monoclinic (P21/c) ZrO2 with Y on 12.5% of the cation sites and compensating vacancies on 3.12% of the O sites, with the dopants clustered on neighbouring sites, variable-cell relaxation to zero stress, Zr28Y4O62 supercell | HSE | εr^S (static, mean): 18.7 | direction-averaged optical permittivity: 4.35 | lowest principal static κ at fixed strain: 16.4 | second-largest principal static permittivity at constant strain: 18.9 | ε_max^S (static, largest principal value): 20.8